DFT results

| compound | case | theory | remark | Φ_bare [eV] |
|---|---|---|---|---|
| pristine (111) facet of Ag | ordered monolayer of the thiol C10H5F17S (R-SH → RS* + ½ H2, R = 1H,1H,2H,2H-perfluorodecyl), 2.32 molecules per square nanometre, with 1 in the computational cell | r²SCAN+rVV10 on rev-vdW-DF2 geometries | not checked against measurements | 4.52 |